Calculated properties

Compound; Symmetry; Method; Result
GeMoTe6; C2/m; r2SCAN+rVV10; "Vzz(Ge) -11.6 ×10²¹ V/m²; germanium electric field gradient (EFG) asymmetry parameter 0.12; magnitude of e²qQ/h at the Ge site 54.8 MHz; highest nuclear quadrupole resonance frequency of germanium 9.12 MHz; Vzz(Mo) -2.20 ×10²¹ V/m²; molybdenum electric field gradient (EFG) asymmetry parameter 0.00"
ZnFe4V; F-43m; r²SCAN; "local magnetic moment on V -2.26 Bohr magnetons; local magnetic moment on Fe 2.51 Bohr magnetons; local magnetic moment on Zn -0.09 Bohr magnetons"
Y3AsTe2; Immm; r2SCAN+rVV10; "mean Bader effective charge QB of Y 1.69 e; mean Bader effective charge QB of As -2.07 e; mean Bader effective charge QB of Te -1.50 e"
RhSmSi3; I4mm; r²SCAN; "plasma energy 4.30 eV; square root of the mean-square Fermi velocity 6.21 ×10⁵ m/s; interconnect figure of merit ρλ 17.8 ×10⁻¹⁶ Ω m²; lowest plasma frequency ωp 3.88 eV; ωp,max 4.49 eV; ρλ product along the best axis 16.9 ×10⁻¹⁶ Ω m²"
AgTeOF3; P42/n; r2SCAN+SOC; "VB spin splitting 0.00 meV; valence-band linear Rashba/Dresselhaus spin-splitting coefficient 0.00 eV Å; conduction band spin-splitting energy 0.00 meV; spin-splitting coefficient αCB 0.00 eV Å"
WFePt2; Pmmm; r²SCAN; DOS at EF 0.54 per eV per atom
ordered Ba0.3Sr0.7; Amm2; r²SCAN; formation energy per atom -0.04 eV/atom
Y3SbS; Cmcm; r2SCAN+rVV10; "yttrium 4d occupation number per atom 2.2; EF-referenced center of mass of the occupied Y 4d partial DOS -2.30 eV; antimony 5s occupation number per atom 1.5; EF-referenced center of mass of the occupied Sb 5s partial DOS -9.89 eV; antimony 5p occupation number per atom 3.8; EF-referenced center of mass of the occupied Sb 5p partial DOS -3.09 eV"
Ca2Ir4GaSi3; P-4m2; r²SCAN; "silicon 3p occupation number per atom 2.9; EF-referenced center of mass of the occupied Si 3p partial DOS -4.35 eV"
Ag2NaF3; Pmmn; r²SCAN; "hull distance 10 meV per atom; cohesive energy Ec 3.32 eV/atom; crystallographic density Dx 5.98 g/cm3"
HgRb4Cl6; R-3c; r2SCAN+rVV10; "calculated direct gap Eg^dir 3.34 eV; calculated E_gap with SO coupling 3.15 eV"
WTa5; P4/mmm; r²SCAN; "450 nm reflectance 46 %; 550 nm reflectance 44 %; 633 nm reflectance 47 %; 650 nm reflectance 48 %"
NiVSbO6; P-31c; r2SCAN+U; "m* of holes parallel to the (001) plane 9.6 m_0; mh* along c 2.7 m_0"
InAg4Sb; F-43m; r²SCAN; "silver 4d occupation number per atom 9.8; EF-referenced center of mass of the occupied Ag 4d partial DOS -4.84 eV; indium 5s occupation number per atom 1.6; EF-referenced center of mass of the occupied In 5s partial DOS -4.64 eV; indium 5p occupation number per atom 2.0; EF-referenced center of mass of the occupied In 5p partial DOS -3.62 eV"
Pt8NbTa2; C2/m; r²SCAN; "total DOS at the Fermi energy calculated with SOC 0.38 per eV per atom; atomization energy per atom with SOC 6.37 eV/atom"
Ga2Rh2MgSr; P-3m1; r²SCAN; "11 component of the elastic stiffness tensor in Voigt notation 162 GPa; 12 component of the elastic stiffness tensor in Voigt notation 68.2 GPa; 13 component of the elastic stiffness tensor in Voigt notation 39.9 GPa; 33 component of the elastic stiffness tensor in Voigt notation 106 GPa; 44 component of the elastic stiffness tensor in Voigt notation 37.4 GPa; 14 component of the elastic stiffness tensor in Voigt notation 15.0 GPa"